1. amorphous HfO2 with 6.7 F per nm², reaction [C4H9S]* + Ru(tmm)(CO)3 → [C4H9S]Ru(tmm)(CO)2* + CO (Ru(tmm)(CO)3 = tricarbonyl(trimethylenemethane)ruthenium) at a full inhibitor layer of butanethiol (bound by BuSH + F* → C4H9S* + HF; 4.2 per nm²), 1.19 nm² cell, gas at 10 Pa: transition-state theory on ωB97M-V//r2SCAN+rVV10 (remark: not checked against measurements; an unconfirmed saddle; one patch of a glass that a learned potential made; the slab has a lower form; with estimated vibrations) log10 of the net turnover frequency in s⁻¹ at 150 °C, neglecting competing reactions -18.1, log10 of the net turnover frequency in s⁻¹ at 250 °C, neglecting competing reactions -14.8, log10 of the net turnover frequency in s⁻¹ at 350 °C, neglecting competing reactions -12.6
2. pristine (100) surface of TiN, reaction [C6H5N]H* + LaCp3 → [C6H5N]La(C5H5)2* + CpH (LaCp3 = tris(cyclopentadienyl)lanthanum) at a full inhibitor layer of aniline (bound by aniline → C6H6N* + ½ H2; 4.5 per nm²), less one molecule per cell,, 1.78 nm² surface unit cell, gas-phase pressure of 10 Pa: transition-state theory on optB88-vdW//r2SCAN+rVV10 (remark: not checked against measurements; from a constrained structure, not a true saddle; the final products' energy is unknown; with estimated vibrations) log10 of the net turnover frequency in s⁻¹ at 150 °C, neglecting competing reactions -22.0, log10 of the net turnover frequency in s⁻¹ at 250 °C, neglecting competing reactions -17.9, log10 of the net turnover frequency in s⁻¹ at 350 °C, neglecting competing reactions -15.1